Crystal, Space group, System, Theory, Remark, Valence band maximum below the vacuum level [eV]
trigonal KCs2I3, "P-3m1, no. 164", "(11-20) surface plane, 10.5-Å-thick slab", EV93, -, 4.98
tetragonal ZrHfN2O, "I4mm, no. 107", "(100) surface plane, 8.0-Å-thick slab", r2SCAN, -, 4.92
monoclinic GaIn3Te2Se2, "Pm, no. 6", "ultrathin sheet, 1L", r2SCAN+D3(BJ), doubtful, 5.90
orthorhombic GST124 (GeSb2Te4), "Pbam, no. 55", "ultrathin sheet, 2-layer stack", HSE06, -, 4.46
hexagonal dipotassium ditelluride (KTe), "P6_3/mmc, no. 194", "(11-20) surface plane, 8.3-Å-thick slab", HSE12, -, 4.44
tetragonal La2NBi, "P4/nmm, no. 129", "(100) surface plane, 4.8-Å-thick slab", BEEF-vdW, -, 3.41
VGeO4, I41md, "(110) surface, 6.6 Å film", mBEEF, -, 6.47
monoclinic Rb2HOBr, "P2_1/m, no. 11", "(010) surface plane, 8.8-Å-thick slab", mTASK, -, 4.71
rhombohedral cesium tribromide (CsBr3), "R-3m, no. 166", "(11-20) surface plane, 6.4-Å-thick slab", PBEsol, -, 6.55
AsSeCl, -, sheet, r2SCAN, doubtful, 5.82
monoclinic NaO2Cl, "C2/c, no. 15", "(100) surface plane, 11.6-Å-thick slab", HSE06, -, 6.20
monoclinic SnBa5S6, "C2/m, no. 12", "(010) surface plane, 19.9-Å-thick slab", PBEsol, -, 3.09
K2CdSbH, P21/m, "(010) surface, 7.2 Å film", HSE06, -, 3.66
chalcopyrite SnCdSb2, -, "(110) surface plane, 18.4-Å-thick slab", HSE06, -, 4.86
2H delafossite cuprous aluminate, -, "(10-10) surface plane, 4.9-Å-thick slab", HSE06, -, 5.43
BaPdS2, -, "(110) film, about 11 Å thick, with Pb for the outermost Ba", TASK, -, 4.68
cubic barium fluorosilicate (BaSiF6), "Fm-3m, no. 225", "(110) surface plane, 12.1-Å-thick slab", HSE06, -, 9.07
cubic tin ditelluride (SnTe2), "Pa-3, no. 205", "(110) surface plane, 5.3-Å-thick slab", HSE06, doubtful: this k-mesh is coarse for a metal, 5.13
tetragonal rubidium hexaiodopalladate (Rb2PdI6), "I4/m, no. 87", "(101) surface plane, 19.0-Å-thick slab", HSE06, -, 6.12
InSbS2Se, P21/m, "sheet, 1 layer", r2SCAN+D3(BJ), -, 6.01
trigonal LuLiTe2, "P-3m1, no. 164", "(11-20) surface plane, 6.3-Å-thick slab", r2SCAN, -, 5.34
KScSe2, R3m, "(11-20) surface, 9.8 Å film", r2SCAN, -, 4.52
In4Se3S, -, "Sb substituting for Se (site 3 of 3) in a sheet, 1 in 12", r2SCAN+D3(BJ), doubtful, 6.06
orthorhombic K2BC3N3, "Fdd2, no. 43", "(010) surface plane, 10.0-Å-thick slab", r2SCAN, -, 3.88